Simulation summary

* Pd2 Se3 [Cmcm, no. 63]: r²SCAN+rVV10 relative change in cell parameter a (%) for a relative volume change of 1% 0.02, percentage b-axis strain at 1% volumetric strain 0.77, percent change in lattice parameter c per 1% change in volume 0.21
* DyCu4In [F-43m]: HSE Seebeck coefficient at zero doping and T = 300 K 15 μV/K, Seebeck coefficient at zero doping and T = 600 K 21 μV/K, Seebeck coefficient at zero doping and T = 900 K 27 μV/K
* As2 Sr2 Zn1 [Cmc2$_1$, no. 36], valence-band holes: r²SCAN+SOC (remark: The undoped crystal's own electrons and holes change the coefficient by 10 μV/K or more up to 10¹⁸ per cm³ at 900 K, and the second set's often at heavier doping and lower temperature too. Those values hang on the gap, and on giving electrons and holes the same relaxation time. r2SCAN usually makes a gap too narrow. HSE06 gives these bands a gap of 1.12 eV) 600 K Seebeck coefficient when doped to 1e+18 carriers per cubic centimeter 521 μV/K, 600 K Seebeck coefficient when doped to 1e+19 carriers per cubic centimeter 328 μV/K, 600 K Seebeck coefficient when doped to 1e+20 carriers per cubic centimeter 164 μV/K, 600 K Seebeck coefficient when doped to 1e+21 carriers per cubic centimeter 67 μV/K
* zeolite Li-A(BW) (LiAlSiO$_4$·H$_2$O), negative charge carriers (e⁻): r²SCAN+SOC peak thermoelectric power factor per relaxation time at 300 K 3.0 ×10¹⁰ W/(m K² s), peak thermoelectric power factor per relaxation time at 600 K 8.4 ×10¹⁰ W/(m K² s), peak thermoelectric power factor per relaxation time at 900 K 15 ×10¹⁰ W/(m K² s)